Q: What does r²SCAN give for SrPtAu (Imma)?
A: The Au–Au nearest-neighbor distance is 2.81 Å, the shortest Pt–Au distance is 2.82 Å and the shortest Sr–Pt distance is 3.27 Å.

Q: What does r²SCAN give for Ra3In2O5F2 (I4/mmm)?
A: The shortest In–O distance is 2.10 Å, the shortest In–F distance is 2.60 Å and the shortest Ra–O distance is 2.74 Å.

Task: estimate the r²SCAN result for RhHg2 (#123).
Answer: shortest Rh–Hg distance 2.75 Å

Task: estimate the r²SCAN result for Lu5Y11O24 (#1).
Answer: shortest Lu–O distance 2.20 Å and shortest Y–O distance 2.23 Å

Q: What does r²SCAN give for Fe4Rh4Pd5 (#87)?
A: The shortest Fe–Pd distance is 2.58 Å and the shortest Fe–Rh distance is 2.61 Å.

Task: estimate the r2SCAN+rVV10 result for C9H7ClF3NO4S (#2).
Answer: shortest H–N distance 1.04 Å, shortest C–H distance 1.08 Å, shortest C–O distance 1.23 Å, shortest C–F distance 1.33 Å, C–C nearest-neighbor distance 1.38 Å and shortest O–S distance 1.43 Å

Task: estimate the r²SCAN result for Cs2Am3O6 (#12).
Answer: shortest Am–O distance 2.29 Å and shortest Cs–O distance 3.15 Å

Task: estimate the r²SCAN result for Li4AlRhO6 (#5).
Answer: shortest Al–O distance 1.91 Å, shortest Rh–O distance 1.95 Å and shortest Li–O distance 2.02 Å

Task: estimate the r2SCAN+rVV10 result for Na3SrEu2Sb2As (#38).
Answer: shortest Na–As distance 2.98 Å, shortest Na–Sb distance 3.12 Å, shortest Eu–As distance 3.19 Å and shortest Sr–As distance 3.28 Å

Q: What does r2SCAN+U give for Ba2CuUO6 (#139)?
A: The shortest Cu–O distance is 1.99 Å, the shortest U–O distance is 2.02 Å and the shortest Ba–O distance is 2.90 Å.

Q: What does r2SCAN+U give for Ni2PuO6 (Pnnm)?
A: The shortest Pu–O distance is 1.94 Å and the shortest Ni–O distance is 1.97 Å.

Q: What does r2SCAN+rVV10 give for C26H32N2O2 (#1)?
A: The shortest C–H distance is 1.08 Å, the shortest C–N distance is 1.33 Å, the shortest C–O distance is 1.35 Å and the C–C nearest-neighbor distance is 1.38 Å.